Calculated properties

Within r2SCAN+rVV10, sphalerite-structure GaN:Sb (25 at.% of cations) (stress-free, Ga36Sb12N48 SQS supercell, one configuration) (remark: not checked against measurements) is found to have an energy difference from the wurtzite phase, E − E_wurtzite of 33.8 meV per formula unit.

sphalerite-structure Al0.83Sc0.17N:Gd (2.08 at.% of cations) (stress-free, Al39Sc8GdN48 SQS supercell, one configuration) was studied in r2SCAN+rVV10 (remark: not checked against measurements), where its energy difference from the wurtzite phase, E − E_wurtzite equals 75.6 meV per formula unit.